According to r2SCAN+U, LiSrVF6 (space group P-31c) (element: Li) has an energy above the convex hull with all lithium removed of 22 meV atom⁻¹.
At the r2SCAN+U level, LiMgFeF₆ (space group Cmm2) (element: Li) shows an energy above the convex hull with all lithium removed of 82 meV atom⁻¹.
According to r2SCAN+U, LiV(PO4)F2 (space group P-1) (element: Li) has an energy above the convex hull with all lithium removed of 46 meV atom⁻¹.